Simulation summary

| Crystal | Symmetry | Method | DOS near E_F (about ±0.4 eV) [states/eV per atom] |
|---|---|---|---|
| intermetallic Ti8MoRh23 | P4/mmm, no. 123 | DFT (r2SCAN) | 0.782 |